Os (P63/mmc, no. 194), vacancy-assisted magnesium migration, substitutional on the Os site, paired with V_Os by PBEsol on r2SCAN geometries (remark: not checked against measurements) → migration barrier within the (001) plane 3.26 eV, upper bound on the barrier to 3D long-range migration, Em 3.36 eV, highest saddle-point energy for solute jumps, relative to the most stable solute–vacancy pair 1.05 eV, Eb(solute–vacancy), with Eb > 0 for attraction 0.41 eV
Ti (P63/mmc, no. 194), Ru(i) diffusion by PBEsol on r2SCAN geometries (remark: not checked against measurements; activation energies built on it missed their lab check) → energy barrier for migration parallel to [001] 0.29 eV, migration barrier in all three dimensions 0.37 eV